With DFT-r2SCAN, we obtain for SnRh5Mg2B2 (P4/mbm, no. 127) a Rh 4d projected DOS at the Fermi level (states/eV per Rh atom) of 0.28, a Sn 5s projected DOS at the Fermi level (states/eV per Sn atom) of 0.004, a Sn 5p projected DOS at the Fermi level (states/eV per Sn atom) of 0.15 and a B 2p projected DOS at the Fermi level (states/eV per B atom) of 0.10. Calculations on ZnPdEu2 (Pmc2_1, no. 26) with DFT-r2SCAN yield a Eu 5d projected DOS at the Fermi level (states/eV per Eu atom) of 0.60, a Eu 4f projected DOS at the Fermi level (states/eV per Eu atom) of 0.30, a Pd 4d projected DOS at the Fermi level (states/eV per Pd atom) of 0.11 and a Zn 3d projected DOS at the Fermi level (states/eV per Zn atom) of 0.006. Calculations on rock-salt InP (Fm-3m) with DFT-r2SCAN yield an In 5s projected DOS at the Fermi level (states/eV per In atom) of 0.082, an In 5p projected DOS at the Fermi level (states/eV per In atom) of 0.085 and a P 3p projected DOS at the Fermi level (states/eV per P atom) of 0.91. Calculations on Zn5Ni3 (Cmmm, no. 65) with DFT-r2SCAN yield a Ni 3d projected DOS at the Fermi level (states/eV per Ni atom) of 0.59 and a Zn 3d projected DOS at the Fermi level (states/eV per Zn atom) of 0.009.